DFT results

PBE0-D3(BJ) run on gas-phase reaction Ir(Me-amd)3 + H2O → Ir(OH)(Me-amd)2 + HMe-amd, Me-amd: N,N'-dimethylacetamidinato (remark: not checked against measurements) finished: reaction entropy at 298 K and 1 bar = 23 J/(mol K)
ωB97X-D3(BJ) run on bimolecular gas-phase exchange Nb(CH3O)5 + AlCl3 → Nb(CH3O)4Cl + Al(CH3O)Cl2 finished: reaction entropy at 298 K and 1 bar = 9.5 J/(mol K), zero-point contribution to the reaction enthalpy = 2.5 kJ/mol